Calculated properties

When rhombohedral Al4 Ge5 Pt1 (R$\bar{3}$m, #166) is calculated with r2SCAN, the E$_{f}$ is -0.27 eV/atom.

When monoclinic bismuth antimonide (BiSb) (C2/m, #12) is calculated with r2SCAN+D4, the E$_{f}$ is 0.04 eV/atom.